{"formula": "a free-standing (001) film of 6 cation layers cut from polar orthorhombic (Pca21) HfO2", "case": "polar axis c, at +1.5% biaxial strain, with 1 × (OH⁻ added on the positive face and H⁺ added on the negative face) per 27 Å² cell", "xc": "r2SCAN+rVV10", "remark": "not checked against measurements", "in-plane normal stress of the equally strained bulk along the 5.09 Å lattice vector (positive in tension) [GPa]": 7.26, "bulk in-plane stress normal to the 5.09 Å cell axis at the film's strain (negative if compressive) [GPa]": 7.00, "magnitude of the in-plane shearing stress parallel to the cell's 5.09 Å side in a bulk crystal under identical strain [GPa]": 0.02, "longitudinal surface stress along the 5.09 Å edge of the surface cell (negative if compressive) [N/m]": 1.43, "in-plane surface stress normal to the 5.09 Å lattice vector (positive = tensile) [N/m]": -0.52, "magnitude of the shear component of the surface stress along the 5.09 Å axis [N/m]": 2.62}
{"formula": "a free-standing (011) film of 8 cation layers cut from polar orthorhombic (Pca21) Hf0.5Zr0.5O2", "case": "polar axis c, Hf and Zr in alternate planes, at -3% biaxial strain, bare, faces named by its polarization as cut", "xc": "r2SCAN+rVV10", "remark": "not checked against measurements", "in-plane normal stress of the equally strained bulk along the 5.09 Å lattice vector (positive in tension) [GPa]": -13.63, "bulk in-plane stress normal to the 5.09 Å cell axis at the film's strain (negative if compressive) [GPa]": -11.32, "magnitude of the in-plane shearing stress parallel to the cell's 5.09 Å side in a bulk crystal under identical strain [GPa]": 0.10}